DFT results

wolframite InTaO4 (#13), +4.5% shear strain between [100] and [010] / r2SCAN meta-GGA / strain energy 5.751 meV per atom / tangential stress 3.378 GPa
B2 TiCo, +3% biaxial strain in the (110) plane / MEAM (force field) / strain energy 23.43 meV per atom / average of the two in-plane principal stresses (tension taken as positive) 9.353 GPa
Be (P63/mmc), +5.4% shear strain between [0001] and [11-20] / CHGNet 0.3.0 (machine-learned potential) / strain energy 1.800 meV per atom / tangential stress 1.393 GPa
BaSrCa2O2Te2 (P3m1), +1.2% biaxial strain in the (0001) plane / r2SCAN meta-GGA / strain energy 1.414 meV per atom / average of the two in-plane principal stresses (tension taken as positive) 0.626 GPa
Hf3PbO8 (#71), -3% biaxial strain in the (001) plane, other dimensions held / SevenNet-0 (machine-learned potential) / strain energy 38.85 meV per atom / average of the two in-plane principal stresses (tension taken as positive) -17.30 GPa
RbNaMgO2 (#15), -1.5% biaxial strain in the (001) plane / r2SCAN meta-GGA / strain energy 2.323 meV per atom / average of the two in-plane principal stresses (tension taken as positive) -1.593 GPa
Pt2Cu5Ni (#139), +2% biaxial strain in the (100) plane / r2SCAN+SOC / strain energy 9.253 meV per atom / average of the two in-plane principal stresses (tension taken as positive) 5.986 GPa
ordered Cd0.2Zn0.8Se0.4Te0.6 (#160), +2% uniaxial strain along [1-100], other dimensions held / r2SCAN+D4 / strain energy 2.869 meV per atom / applied uniaxial stress (σ > 0 for tension) 1.668 GPa